## Sc4W3S [Cmmm, #65]
BEEF-vdW results
volume: 19 Å³ per atom

## Mn3Ge [P63/mmc, #194], under 16 GPa pressure
SOGGA results
density of states within about 0.2 eV of the Fermi level: 1.332 states/eV per atom
spin polarisation near the Fermi level: 52.57 %
largest spin moment on one atom: 1.283 μB
observed: Mn3Ge (hexagonal, P63/mmc) at ambient pressure: ordered moment = 2 μB (for Mn, neutron diffraction)

## Ag2CdSnSTe3 [Cc, #9]
PET-OMAD-S (machine-learned potential) results
formation energy: -0.2 eV per atom

## Sn2C9Si5 [R3m, #160]
PBEsol results
formation energy: 0.8 eV per atom

## Ru4NiAl5 [C2/m, #12], lattice fixed to that of Ru4NiSi5
PBEsol results
mean distance to the nearest neighbour: 2.485 Å
mean distance from the Al site to its 14 nearest neighbours: 2.674 Å

## Ni2GeSi [Pmc21], +1.6% uniaxial strain along [100]
optB88-vdW results
remark: doubtful: the k-mesh, or the interpolation on it, may be too coarse
density of states within about 0.2 eV of the Fermi level: 0.283 states/eV per atom

## YSe2 [Immm, #71]
MVS results
calculated smallest direct gap: 1.297 eV

## Zr3Te2 [I4/mmm, #139]
rev-vdW-DF2 results
formation energy: -0.7 eV per atom

## CaCdGa3 [I-4m2, #119]
PET-MAD-S 1.6 (machine-learned potential) results
shear modulus (Hill average): 28.55 GPa
Young's modulus (Hill average): 73.02 GPa
elastic constant C11: 90.67 GPa
elastic constant C12: 33.03 GPa
elastic constant C13: 34.20 GPa
elastic constant C33: 113.8 GPa

## Co2Ru4Ni6Cu3 [C2/m, #12], uniaxial strain ∥ [010]: -1.5%
HSE12 results
net magnetic moment: 0.9 μB per atom

## RbCdCl2Br [P4/mmm, #123], uniaxial strain ∥ [001]: +2%
CHGNet 0.3.0 (machine-learned potential) results
volume: 32 Å³ per atom

## Zr3S2Se2Te2 [P3m1, #156]
r²SCAN+D3(BJ) results
remark: doubtful
volume: 26 Å³ per atom